First-principles data

With r2SCAN+rVV10, we obtain for (cyclopentadienyl)tris(dimethylamido)hafnium adsorbed on Ru(0001), with a quarter layer of O in hcp hollows (2×2) (1.01 nm² cell) (remark: crowded by its periodic images; the adsorbed molecule has a nearly broken bond) a shortest hafnium–oxygen distance, from the molecule to the surface of 2.15 Å, a shortest hafnium–ruthenium distance, from the molecule to the surface of 2.88 Å, a shortest nitrogen–ruthenium distance, from the molecule to the surface of 2.24 Å, a maximum Hf-N bond strain in the molecule on adsorption of 22 % and a Bader net charge of the adsorbate of 0.31 e.
Calculations on the reaction CoCp(CO)2 → Co(C5H5)(CO)* + CO* (CoCp(CO)2 = dicarbonyl(cyclopentadienyl)cobalt) at a full inhibitor layer of aniline (bound by aniline → C6H6N* + ½ H2; 5.4 per nm²), less one molecule per cell, on bare Cu(111) (1.48 nm² cell, gas at 10 Pa) with transition-state theory on r2SCAN+rVV10 (remark: not checked against measurements; from a constrained structure, not a true saddle; the top may be a constrained point on the way into the layer; with estimated vibrations) yield a log10 of the prefactor of the reaction from the adsorbed state in s⁻¹ at 250 °C of 13.0 and a base-10 logarithm of the unimolecular rate constant from the adsorbed state in s⁻¹ at 250 °C of -8.9.
Calculations on the reaction C2H5O* → C2H4O + H* at a full inhibitor layer of ethanol (bound by EtOH + OH* → C2H5O* + H2O; 5.7 per nm²) on wurtzite CoO(0001) with 5.7 bridging OH per nm² (a model of cobalt's native oxide) (1.40 nm² cell) with transition-state theory on rev-vdW-DF2//r2SCAN+rVV10 (remark: r2SCAN+rVV10 missed its lab check on layers' densities and losses; this method nearly closes the oxide's gap; with estimated vibrations) yield an Arrhenius activation energy for desorption of the gaseous product at 250 °C of 0.55 eV and a log10 of the desorption rate constant of the gaseous product in s⁻¹ at 250 °C of 11.7.
Calculations on the reaction Mo(CO)2(NO)* + H2 → MoH(CO)2(NO)* + H* (with that H on an atom that held the fragment) on hydroxylated monoclinic ZrO2(-111), with 4.5 bridging OH per nm², carrying the product of O-H* + Mo(MeCp)(CO)2(NO) → O-Mo(CO)2(NO)* + MeCpH (1.33 nm² supercell, gas pressure 10 Pa) with transition-state theory on optB88-vdW//r2SCAN+rVV10 (remark: not checked against measurements; the product can fall back, so it assumes a further step that takes 1 s; the reference surface relaxed to a lower form) yield a common logarithm of the net per-site reaction rate in s⁻¹ at 150 °C, competition from other reactions ignored of -4.5, a common logarithm of the net per-site reaction rate in s⁻¹ at 250 °C, competition from other reactions ignored of -5.0, a common logarithm of the net per-site reaction rate in s⁻¹ at 350 °C, competition from other reactions ignored of -5.8 and a common logarithm of the net per-site reaction rate in s⁻¹ at 450 °C, competition from other reactions ignored of -6.5.